Computed values

formula & symmetry & case & method & remark & result \\
\hline
tetragonal Cl$_4$Cs$_2$O$_2$Os & I4/mmm & $\mathrm{S_{Cl}}$ center, 6.25% S-doped & MGGAC & - & total spin magnetic moment of the cell 1.007 μB; highest spin moment of any atom 0.429 μB \\
cubic CdCl$_6$Cs$_2$Sr & Fm-3m & $\mathrm{Sr_{i}}^{0}$ center, 30-atom supercell & LDA & - & total spin magnetic moment of the cell 0.002 μB; highest spin moment of any atom 0.002 μB \\
orthorhombic S$_2$Si & - & $\mathrm{Fe_{Si}}$ center, on 1 of 16 sublattice sites & r2SCAN+rVV10 & - & total spin magnetic moment of the cell 4 μB; highest spin moment of any atom 3.164 μB \\
trigonal Mg$_2$O$_4$Si & P-3m1 & $\mathrm{Bi_{Si}}$ center, on 1 of 6 sublattice sites & r2SCAN & - & total spin magnetic moment of the cell 1 μB; highest spin moment of any atom 0.287 μB \\
cubic double perovskite AlNbO$_6$Sr$_2$ & - & $\mathrm{Fe_{Nb}}$ center, on 1 of 4 sublattice sites & PBEsol+SOC & - & total spin magnetic moment of the cell 2.998 μB; highest spin moment of any atom 2.278 μB; maximum absolute site-resolved orbital moment m$_{orb}$ 0.003 μB \\
tetragonal GeS$_2$ & P4$_2$/nmc & $\mathrm{Re_{Ge}}$ center, on 1 of 8 sublattice sites & r2SCAN+SOC & doubtful: the moment doesn't fit the electron count, so bands are partly filled on this k-mesh & total spin magnetic moment of the cell 0.838 μB; highest spin moment of any atom 0.528 μB; maximum absolute site-resolved orbital moment m$_{orb}$ 0.219 μB \\
rhombohedral Cr$_2$K$_2$O$_8$Pb & R-3m & $\mathrm{V_{O}}^{0}$ center (site 1 of 2), 26-atom supercell & r2SCAN+rVV10 & - & total spin magnetic moment of the cell 2 μB; highest spin moment of any atom 1.554 μB \\
cubic CrF$_6$NaRb$_2$ & Fm-3m & $\mathrm{Ba_{Rb}}$ center, on 1 of 6 sublattice sites & r2SCAN+rVV10 & - & total spin magnetic moment of the cell 10 μB; highest spin moment of any atom 2.937 μB \\
scheelite-type CaMoO$_4$ & I4$_1$/a & $\mathrm{Sc_{Ca}}$ center, on 1 of 8 sublattice sites & SOGGA & - & total spin magnetic moment of the cell 1.001 μB; highest spin moment of any atom 0.289 μB \\
monoclinic ordered Sc$_{0.5}$In$_{0.5}$N & C2/c & $\mathrm{N_{i}}^{0}$ center, 32-atom supercell & PBEsol & - & total spin magnetic moment of the cell 1 μB; highest spin moment of any atom 0.162 μB \\
SiO2 & Pmma & N substituting for O (site 2 of 4), 1 in 24 & PBEsol & - & total spin magnetic moment of the cell 1 μB; highest spin moment of any atom 0.554 μB \\
MgZn7S5Se3 & P3m1 & P substituting for S (site 5 of 5), 1 in 15 & PBEsol & doubtful & total spin magnetic moment of the cell 0.452 μB; highest spin moment of any atom 0.080 μB \\
rhombohedral In$_7$Te$_{10}$ & R32 & $\mathrm{Ge_{In}}$ center (site 3 of 3), on 1 of 14 sublattice sites & LDA & doubtful & total spin magnetic moment of the cell 0.403 μB; highest spin moment of any atom 0.083 μB \\
LiH3NI & P21 & neutral H vacancy (site 1 of 3), 24-atom cell & PBEsol+SOC & - & total spin magnetic moment of the cell 0.993 μB; maximum absolute site-resolved orbital moment m$_{orb}$ 0.010 μB \\
rhombohedral IrLa$_6$O$_{12}$ & R-3 & $\mathrm{La_{i}}^{0}$ center, 38-atom supercell & r2SCAN+D3(BJ)-ATM & - & total spin magnetic moment of the cell 3 μB \\
monoclinic LaO$_4$Ta & - & $\mathrm{Ce_{La}}$ center, on 1 of 4 sublattice sites & PBEsol & - & total spin magnetic moment of the cell 1 μB; highest spin moment of any atom 0.792 μB \\